Simulation summary

Si0.5Ge0.5(100)-(2×1), with one F on each dimer atom, etch step F(g) → F (on its neighbour Si), with none of the surface's bonds parted, though Ge-Si is stretched to 3.0 Å (the first reaction of F• near the Si-Si back bond of (*GeF)(*Si)2SiF), near the site: one Si atom starts bonded to Si at 2.35, Ge at 2.39, Ge at 2.40, Ge at 2.40 Å, 1.22 nm² cell | r2SCAN+rVV10 (remark: its electronic state is in doubt; one random arrangement of the alloy) | new silicon–fluorine bond length in the product 1.64 angstrom
a-Si2N2O with coverages of 1.7 nm⁻² for NH2, 3.4 nm⁻² for OH and 3.4 nm⁻² for NH, etch step (*N)(*O)2Si(NH2) + HF(g) + HF(g) → (*O)2SiF(NH2) + *NH + HF(g) (HF breaking the Si-N back bond, with a second HF as the proton's relay), at the silicon atom that originally has 1.63 and 1.64 Å Si-O bonds and 1.71 and 1.72 Å Si-N bonds, losing the 1.72 Å bond, 1.18 nm² per cell | r2SCAN+rVV10 (remark: its edge-sharing tetrahedra may be unusually reactive; one patch of a glass that a learned potential made; one site of one small amorphous model; the surface is metastable, as it has a lower form) | interatomic distance between the newly bonded Si and F atoms in the product 1.62 angstrom | interatomic distance between the newly bonded N and H atoms in the product 1.01 angstrom